Simulation summary

formula & space group & functional & result \\
\hline
Hf4PtS6Se4 & P3m1, No. 156 & r2SCAN+D3(BJ) & density 6.894 g/cm³; mean nearest-neighbour distance 2.545 Å; lattice constant a 3.662 Å; unit-cell parameter c 29.39 Å; average Pt-site bond length (6 nearest neighbors) 2.457 Å \\
ScAl2N3 & Imm2, No. 44 & r2SCAN & density 3.345 g/cm³; mean nearest-neighbour distance 1.924 Å; lattice constant a 3.190 Å; cell parameter along the b axis 9.691 Å; unit-cell parameter c 4.526 Å; average Al-site bond length (4 nearest neighbors) 1.908 Å \\
KDyTe2 & R-3m, No. 166 & PBEsol & density 5.507 g/cm³; mean nearest-neighbour distance 3.174 Å; lattice constant a 4.412 Å; unit-cell parameter c 24.51 Å; average Dy-site bond length (6 nearest neighbors) 3.073 Å \\
ScAgS2 & R-3m, No. 166 & r2SCAN & density 3.915 g/cm³; mean nearest-neighbour distance 2.406 Å; lattice constant a 3.775 Å; unit-cell parameter c 22.36 Å; average Ag-site bond length (2 nearest neighbors) 2.349 Å \\